With r2SCAN+rVV10, we obtain for Bi3 Ca5 F1 (I4/mcm, tetragonal) (absolute temperature 300 K) a lattice thermal conductivity of 1.1 W/(m K), an isotopically pure lattice thermal conductivity of 1.1 W/(m K), a lattice thermal conductivity in 100 nm grains of 0.85 W/(m K), a lattice thermal diffusivity of 0.78 mm²/s, an isochoric heat capacity of 1.38 MJ/(m³ K) and a heat capacity weighted anharmonic linewidth percent of frequency of 3.3. With r2SCAN+U, we obtain for F6 Ga1 Ni1 Pd1 (C2/c, monoclinic) (absolute temperature 600 K) a lattice thermal conductivity of 1.7 W/(m K), an isotopically pure lattice thermal conductivity of 1.7 W/(m K), a lattice thermal conductivity in 100 nm grains of 1.5 W/(m K), a lattice thermal diffusivity of 0.56 mm²/s, an isochoric heat capacity of 2.97 MJ/(m³ K) and a heat capacity weighted anharmonic linewidth percent of frequency of 5.7. Calculations on Ba3 S4 Sr1 (Cmmm, orthorhombic) (absolute temperature 600 K) with r2SCAN+rVV10 yield a lattice thermal conductivity (a) of 2.6 W/(m K), a lattice thermal conductivity (b) of 2.3 W/(m K) and a lattice thermal conductivity (c) of 2.8 W/(m K). Calculations on Na4ScSbO6 (C2) (at 300 K) with r2SCAN meta-GGA yield a lattice thermal conductivity (a) of 6.2 W/(m K), a lattice thermal conductivity (b) of 5.3 W/(m K) and a lattice thermal conductivity (c) of 4.5 W/(m K). With r2SCAN meta-GGA, we obtain for InVO4 (Pnc2) (at 300 K) a lattice thermal conductivity of 5.6 W/(m K), an isotopically pure lattice thermal conductivity of 5.6 W/(m K), a lattice thermal conductivity in 100 nm grains of 4.0 W/(m K), a lattice thermal diffusivity of 2.1 mm²/s, an isochoric heat capacity of 2.69 MJ/(m³ K) and a heat capacity weighted anharmonic linewidth percent of frequency of 2.0. With r2SCAN meta-GGA, we obtain for schafarzikite-type ZnSb2O4 (absolute temperature 300 K) a lattice thermal conductivity of 2.0 W/(m K), an isotopically pure lattice thermal conductivity of 2.0 W/(m K), a lattice thermal conductivity in 100 nm grains of 1.7 W/(m K), a lattice thermal diffusivity of 0.93 mm²/s, an isochoric heat capacity of 2.15 MJ/(m³ K) and a heat capacity weighted anharmonic linewidth percent of frequency of 3.3. With r2SCAN+rVV10, we obtain for Hg2ZnTe3 (Cc) (at 300 K) a lattice thermal conductivity of 0.60 W/(m K), an isotopically pure lattice thermal conductivity of 0.60 W/(m K), a lattice thermal conductivity in 100 nm grains of 0.43 W/(m K), a lattice thermal diffusivity of 0.48 mm²/s, an isochoric heat capacity of 1.25 MJ/(m³ K) and a heat capacity weighted anharmonic linewidth percent of frequency of 6.3. Calculations on MgSiO3 post-perovskite (Cmcm) (at 300 K) with r2SCAN meta-GGA yield a lattice thermal conductivity (a) of 25 W/(m K), a lattice thermal conductivity (b) of 9.5 W/(m K) and a lattice thermal conductivity (c) of 16 W/(m K). Experimentally, MgSiO3 (enstatite, Pbca) has a thermal conductivity of 4.34 W/(m K) (293 K). Calculations on Zn2AlCr3Se8 (R-3m) (at 300 K) with r2SCAN meta-GGA yield a lattice thermal conductivity of 11 W/(m K), an isotopically pure lattice thermal conductivity of 12 W/(m K), a lattice thermal conductivity in 100 nm grains of 5.3 W/(m K), a lattice thermal diffusivity of 6.2 mm²/s, an isochoric heat capacity of 1.84 MJ/(m³ K) and a heat capacity weighted anharmonic linewidth percent of frequency of 0.82. Calculations on 3R-MoTe2 (absolute temperature 600 K) with r2SCAN+rVV10 yield a lattice thermal conductivity (a) of 13 W/(m K), a lattice thermal conductivity (b) of 13 W/(m K) and a lattice thermal conductivity (c) of 0.99 W/(m K). With r2SCAN+rVV10, we obtain for Mo2 S1 Se3 (P-6m2, hexagonal) (absolute temperature 600 K) a lattice thermal conductivity (a) of 30 W/(m K), a lattice thermal conductivity (b) of 30 W/(m K) and a lattice thermal conductivity (c) of 0.79 W/(m K). With r2SCAN+rVV10, we obtain for Ga2 S1 Se1 Te1 (Cc, monoclinic) (absolute temperature 600 K) a lattice thermal conductivity (a) of 1.2 W/(m K), a lattice thermal conductivity (b) of 0.90 W/(m K) and a lattice thermal conductivity (c) of 1.5 W/(m K). With r2SCAN meta-GGA, we obtain for MgHgS2 (P-4m2) (at 300 K) a lattice thermal conductivity (a) of 3.0 W/(m K), a lattice thermal conductivity (b) of 3.0 W/(m K) and a lattice thermal conductivity (c) of 1.4 W/(m K). With r2SCAN+rVV10, we obtain for Ba2CaIn2P4 (C2/m) (at 600 K) a lattice thermal conductivity of 1.2 W/(m K), an isotopically pure lattice thermal conductivity of 1.2 W/(m K), a lattice thermal conductivity in 100 nm grains of 0.96 W/(m K), a lattice thermal diffusivity of 0.77 mm²/s, an isochoric heat capacity of 1.52 MJ/(m³ K) and a heat capacity weighted anharmonic linewidth percent of frequency of 5.1. With r2SCAN meta-GGA, we obtain for Nd3TaO7 (C2221) (at 300 K) a lattice thermal conductivity (a) of 2.0 W/(m K), a lattice thermal conductivity (b) of 2.5 W/(m K) and a lattice thermal conductivity (c) of 4.2 W/(m K). Calculations on Bi1 O4 Zr1 (P-1, triclinic) (absolute temperature 600 K) with r2SCAN meta-GGA yield a lattice thermal conductivity of 1.6 W/(m K), an isotopically pure lattice thermal conductivity of 1.6 W/(m K), a lattice thermal conductivity in 100 nm grains of 1.5 W/(m K), a lattice thermal diffusivity of 0.54 mm²/s, an isochoric heat capacity of 2.93 MJ/(m³ K) and a heat capacity weighted anharmonic linewidth percent of frequency of 7.0. Calculations on As2 Cd1 (I4122, tetragonal) (absolute temperature 600 K) with r2SCAN+rVV10 yield a lattice thermal conductivity (a) of 1.3 W/(m K), a lattice thermal conductivity (b) of 1.3 W/(m K) and a lattice thermal conductivity (c) of 2.6 W/(m K). Calculations on Cu1 F6 In1 Ni1 (P-31c, trigonal) (absolute temperature 300 K) with r2SCAN+U yield a lattice thermal conductivity of 1.2 W/(m K), an isotopically pure lattice thermal conductivity of 1.2 W/(m K), a lattice thermal conductivity in 100 nm grains of 1.1 W/(m K), a lattice thermal diffusivity of 0.41 mm²/s, an isochoric heat capacity of 2.86 MJ/(m³ K) and a heat capacity weighted anharmonic linewidth percent of frequency of 6.9. Calculations on Al3 Fe1 (P42/mnm, tetragonal) (absolute temperature 600 K) with r2SCAN meta-GGA yield a lattice thermal conductivity (a) of 4.7 W/(m K), a lattice thermal conductivity (b) of 4.7 W/(m K) and a lattice thermal conductivity (c) of 3.6 W/(m K). Calculations on Cu4 Fe1 Ge2 S8 Zn1 (Amm2, orthorhombic) (absolute temperature 300 K) with r2SCAN meta-GGA yield a lattice thermal conductivity (a) of 9.1 W/(m K), a lattice thermal conductivity (b) of 9.2 W/(m K) and a lattice thermal conductivity (c) of 8.5 W/(m K). With r2SCAN+rVV10, we obtain for Ge1 Sb1 Se1 (Pnna, orthorhombic) (absolute temperature 600 K) a lattice thermal conductivity (a) of 1.1 W/(m K), a lattice thermal conductivity (b) of 1.3 W/(m K) and a lattice thermal conductivity (c) of 0.30 W/(m K). With r2SCAN+U, we obtain for LiMnO(AsO4) (P-1) (at 600 K) a lattice thermal conductivity of 3.5 W/(m K), an isotopically pure lattice thermal conductivity of 3.5 W/(m K), a lattice thermal conductivity in 100 nm grains of 3.1 W/(m K), a lattice thermal diffusivity of 0.97 mm²/s, an isochoric heat capacity of 3.61 MJ/(m³ K) and a heat capacity weighted anharmonic linewidth percent of frequency of 6.5. With r2SCAN+U, we obtain for Ba4FeTi2O10 (Cmce) (at 600 K) a lattice thermal conductivity (a) of 1.4 W/(m K), a lattice thermal conductivity (b) of 0.97 W/(m K) and a lattice thermal conductivity (c) of 1.4 W/(m K). With r2SCAN meta-GGA, we obtain for Ca1 F6 Pd1 (P-31c, trigonal) (absolute temperature 300 K) a lattice thermal conductivity (a) of 1.4 W/(m K), a lattice thermal conductivity (b) of 1.4 W/(m K) and a lattice thermal conductivity (c) of 2.7 W/(m K).